AgCeAs2 in P4/nmm, no. 129, neutral silver-on-cerium antisite defect, vs. pure elements, 32 atoms/cell by DFT-PBEsol -> formation energy 4.20 eV
IrRuMoW in Pmmm, no. 47, iron at the ruthenium position, on 1 of 8 sublattice sites by DFT-r2SCAN -> average DOS within approximately ±0.4 eV of the Fermi level 0.709 states/eV per atom, spin polarization near the Fermi level -4.76 %, total spin moment per cell 2.075 Bohr magnetons, largest on-site spin moment 2.498 Bohr magnetons
RhCoBaGe2(100) slab in I-4m2, no. 119, 4.1-Å-thick slab by DFT-r2SCAN -> E_surf 1.24 J/m^2
perovskite FeCaO3(100) slab in Pnma, no. 62, 5.3-Å-thick slab by DFT-r2SCAN -> mean nearest-neighbour distance 1.910 angstrom, slab thickness between the outermost nuclei 4.524 angstrom, smallest interatomic separation 1.709 angstrom
Zn4SSe3 in P3m1 by DFT-HSE06 -> unit-cell edge length a 3.978 angstrom, cell length c 13.05 angstrom
InBaLiCl6 in P312, no. 149, selenium at the chlorine position, Se doping level: 16.7% by DFT-PBEsol -> total spin moment per cell 1 Bohr magnetons, largest on-site spin moment 0.535 Bohr magnetons
Zn4Cu7Ni in P-1, no. 2, neutral copper vacancy (next to 6 Cu and 6 Zn), vs. pure elements, 24 atoms/cell by r2SCAN+rVV10 -> formation energy 0.85 eV
InSc4S2 in P2_1/m, no. 11, selenium at the sulfur position, on 1 of 8 sublattice sites by DFT-r2SCAN -> average DOS within approximately ±0.4 eV of the Fermi level 0.609 states/eV per atom
α′-AlH3, neutral hydrogen vacancy (site 2 of 4), 72-atom cell, Al-rich growth conditions by vdW-DF (remark: doubtful: it includes the strain energy of another functional's geometry) -> formation energy 1.20 eV
Cd2Hg2SSe3 in P3m1, (11-20) surface, 6.4 Å film by HISS -> IP 6.55 eV
HfNa2I6, neutral sodium vacancy in a sheet, vs. pure elements, 36 atoms/cell by DFT-PBEsol -> formation energy 3.45 eV
AuN2Se in P-1, no. 2 by OFR2 -> m_h* (harmonic average over directions) 1.881 m₀